Calculations on an N atom (bonded to 3 H, and to Si of the surface; donating 2 H bonds to N) of intact adsorbed NH3 on bare (0001) β-Si3N4 (adsorbed at a surface density of 0.67 × 10¹⁴ per cm²) with r2SCAN+rVV10 (remark: the surface is metastable, as it has a lower form) yield a N-H bond length (min) of 1.01 angstrom, a longest N–H bond length of 1.06 angstrom, a N–Si(surf) bond length of 1.84 angstrom, a r(H···N) of the shortest donated H-bond of 1.73 angstrom and a perpendicular height above the outermost heavy atom of the adsorbate-free substrate of 1.1 angstrom.